Simulation summary

HSE03 predicts that Hf8NbC6 (C2/m) (remark: doubtful: it includes the strain energy of another functional's geometry) has an energy of mixing from Hf3C2 and Nb3C2 in the R-3m structure of 7.929 meV/atom.